DFT results

Sr3AuPO2 [P-1] (no spin) was studied in r2SCAN meta-GGA, where its formation energy equals -1.99 eV per atom. Au2SbO3 [Pmmm] was studied in r2SCAN+rVV10, where its formation energy equals -0.60 eV per atom. Within r2SCAN meta-GGA, BaFe2S4 [Fddd] is found to have a formation energy of -1.17 eV per atom. Within r2SCAN meta-GGA, CoNi6Ga [P4/mmm] is found to have a formation energy of -0.14 eV per atom. Fe4AlGeO8 [R3] was studied in r2SCAN meta-GGA, where its formation energy equals -1.87 eV per atom. Within r2SCAN meta-GGA, Mg5Ta3N8 [R-3m] is found to have a formation energy of -1.30 eV per atom. BaY2WTe6 [Cm] was studied in r2SCAN meta-GGA, where its formation energy equals -1.15 eV per atom. PNTe [P1] was studied in r2SCAN+rVV10, where its formation energy equals -0.15 eV per atom. HoMnPS [P3m1] was studied in r2SCAN+rVV10, where its formation energy equals -1.51 eV per atom. Within r2SCAN+rVV10, CdIn2SnAs4 [I-42m] is found to have a formation energy of -0.27 eV per atom. Within r2SCAN+rVV10, In2MoO6 [P2/c] is found to have a formation energy of -2.00 eV per atom. Within r2SCAN meta-GGA, CaVO3F [C2/m] is found to have a formation energy of -3.12 eV per atom. Within r2SCAN+rVV10, BeBiP [Pbcm] is found to have a formation energy of -0.13 eV per atom. Mn2O(PO4) [C2/c] was studied in HSE06 hybrid DFT, where its formation energy equals -2.18 eV per atom. ScGaO2 [P2_1/m] was studied in r2SCAN meta-GGA, where its formation energy equals -2.72 eV per atom. Zr2VSi [P4/nmm] was studied in r2SCAN meta-GGA, where its formation energy equals -0.53 eV per atom.